DFT results

At the HSE06 on r2SCAN geometries level, an O atom (bonded to 1 Ga and 2 Zn; 2.54 Å from the defect) at interstitial H (charge -1; as H on metal; nearest metals Zn at 1.7 Å, Zn at 1.7 Å, Ga at 2.2 Å, In at 2.8 Å and In at 3.0 Å) in InGaZnO4 in the amorphous state (remark: such values missed their lab check; a learned potential made the glass; usually not the lowest form at this charge) shows a quadrupole coupling C_Q of ¹⁷O of 4.36 MHz.